Simulation summary

α-cristobalite SiO₂(101) terminated by 4.9 non-geminal single silanol groups per nm², reaction Y-O-H* + Hf(NMe2)4 → Y-O-Hf(NMe2)3* + HNMe2 (next cycle's ligand exchange; following O-H* + YCp3 → O-Y(C5H5)2* + CpH and then O-Y(C5H5)2* + H2O → O-Y(C5H5)(OH)* + CpH and then O-Y(C5H5)(OH)* + H2O → O-Y(OH)2* + CpH; the grafted Y is bonded to three O and one OH of the surface), 1.63 nm² surface cell / HSE06-D3(BJ)//r2SCAN+rVV10 (remark: not checked against measurements; a surface group had already gained or lost an atom, unlike in the equation; the reference surface relaxed to a lower form; the starting fragment isn't quite the equation's) / precursor-state adsorption energy before reaction (negative = bound) -1.67 eV / reaction energy to the adsorbed product state, referenced to the separated reactants, before desorption -2.34 eV
otherwise H-terminated Si(001)-(2×1) with nonrebonded SB steps, reaction GeH4(g) → GeH3* + H* (dissociative adsorption) at two neighbouring atoms of a step's edge (bare Si and bare Si), 4.73 nm² surface cell / RPBE//r2SCAN+rVV10 (remark: not checked against measurements) / precursor-state adsorption energy before reaction (negative = bound) 0.19 eV / reaction energy from separated reactants to product -1.80 eV